Computed values

| Compound | Case | Method | Remark | Stable charge across the gap of amorphous InGaZn4O7 [e] |
|---|---|---|---|---|
| oxygen-vacancy–fluorine complex near the interface of an amorphous HfO₂ film on amorphous InGaZn₄O₇ | 0.6 Å into the a-InGaZn₄O₇ from interface 1 | HSE06 hybrid DFT | one site in one model; shallow levels aren't counted | 1 |